First-principles data

Q: What does r²SCAN ΔSCF give for an O atom (of a hydroxyl; neighbours Ga at 1.96 Å (which has 5 O), Zn at 2.11 Å (5 O); H at 0.981 Å; 0.98 Å from the defect) at interstitial H (charge -1; as a hydroxyl; nearest metals Ga at 2.5 Å, Zn at 2.7 Å, Ga at 2.8 Å, Zn at 2.9 Å and In at 2.9 Å) in amorphous indium gallium zinc oxide with an atomic ratio of In:Ga:Zn = 1:3:6 (remark: a learned potential made the glass; metals trap two of the electrons, and in HSE06 such forms are almost never as stable as charge +1; includes a lasting rearrangement of the glass; without the cell's charged background, about 0.2 eV higher per unit of positive charge)?
A: The ΔE_B(O 1s) with respect to the pristine-film O average is -0.03 eV.

Q: What does PBEsol ΔSCF on r²SCAN geometries give for Sn on Ga's site next to Zn on Ga's site in β-Ga2O3 (C2/m) (charge 0, on the Ga site with 6 O at 1.94 to 2.07 Å, atom: O with 1 Ga at 1.83 Å, 1 Sn at 1.99 Å and 1 Zn at 2.06 Å, 2.0 Å from the defect) (remark: such values missed their lab check)?
A: The ΔE_B(O 1s) relative to the same site in the perfect lattice is -0.05 eV and the O 1s binding energy minus its site-averaged value in the defect-free lattice is -0.27 eV.